Simulation summary

| crystal | case | theory | remark | result |
|---|---|---|---|---|
| the aqueous oxidation of the Ge-Ge bond of Ge(GeH3)(OH)2-GeH3 (a cluster model of germanium) by HOCl | 3 further explicit waters, etchant at 1 mol/L, multistep oxidation | r2SCAN-D4/SMD//B3LYP-D4 | this method missed its lab check | G_rel of the reactant complex (RC) at 25 °C, with the infinitely separated reactants set to zero 8.9 kJ/mol; Gibbs free energy of the first transition state (Ge-O bond formation and 3 H transfers) relative to the separated reactants at 25 °C 55.3 kJ/mol; G(adduct intermediate) − G(separated reactants) at 25 °C 20.6 kJ/mol; Gibbs energy of the second transition state relative to the separated reactants (Ge-O forms, Ge-Ge breaks and O-Cl breaks, 25 °C) 52.6 kJ/mol; Gibbs free energy of the product complex relative to the separated reactants at 25 °C -304.0 kJ/mol |
| Ge–H bond-breaking reaction between the HF2⁻ anion and the Ge model cluster GeH(GeH3)2-H with water as solvent | no further explicit waters, etchant at 1 mol/L, direct path with no adduct | ωB97M-V/C-PCM//B3LYP-D4 | this method missed its lab check; with so few waters the separated reactants lie too high, so the etchant seems too reactive | G_rel of the reactant complex (RC) at 25 °C, with the infinitely separated reactants set to zero 26.8 kJ/mol; Gibbs energy of activation Δ‡G from separated reactants (germanium–fluorine bond formation, germanium–hydrogen bond cleavage and hydrogen transfer, T = 25 °C) 125.6 kJ/mol; Gibbs free energy of the product complex relative to the separated reactants at 25 °C 15.0 kJ/mol |
| breaking of the Si-O bond in a cluster model of SiO2, Si(OSiH3)F2-OSiH3, on reaction with HF in the aqueous phase | no further explicit waters, etchant at 1 mol/L, associative path | ωB97M-V/SMD//B3LYP-D4 | this method missed its lab check | G_rel of the reactant complex (RC) at 25 °C, with the infinitely separated reactants set to zero 28.1 kJ/mol; Gibbs free energy of the first transition state (Si-F bond formation and H transfer) relative to the separated reactants at 25 °C 107.8 kJ/mol; G(adduct intermediate) − G(separated reactants) at 25 °C 24.0 kJ/mol; ΔG(isolated reactants → transition state 2) for cleavage of the Si–O bond at 25 °C 24.4 kJ/mol; Gibbs free energy of the product complex relative to the separated reactants at 25 °C 9.4 kJ/mol |
| Nb–N bond-breaking step in wet etching of surface-oxidized niobium nitride by aqueous HF with H3O⁺ (NbO(OH)2-NHNbO(OH)2 cluster) | with 3 extra waters treated explicitly, 1 mol L⁻¹ preassembled etchant, metal first coordinates the incoming group | ωB97M-V/SMD//B3LYP-D4 | this method missed its lab check; includes the metal's uptake of water; the metal may hold too few waters; forms with a further bridge, which can be much lower, were left out | G_rel of the reactant complex (RC) at 25 °C, with the infinitely separated reactants set to zero -66.4 kJ/mol; Gibbs free energy of the first transition state (Nb-F bond formation and H transfer) relative to the separated reactants at 25 °C -62.7 kJ/mol; Gibbs energy with respect to the infinitely separated reactants of the intermediate with the bond intact and a new group other than water coordinated to the metal at 25 °C -123.4 kJ/mol; ΔG(isolated reactants → transition state 2) for cleavage of the Nb–N bond at 25 °C -77.2 kJ/mol; Gibbs free energy of the product complex relative to the separated reactants at 25 °C -180.6 kJ/mol |